According to r2SCAN, AuBaGa2Pd (P4/nmm, tetragonal) has a modulus of elasticity in shear of 21.8 GPa, an elastic modulus of 59.1 GPa, a Poisson coefficient of 0.36, a mass density of 8.74 g cm⁻³, a bulk modulus of elasticity of 68.8 GPa and an AU of 0.97.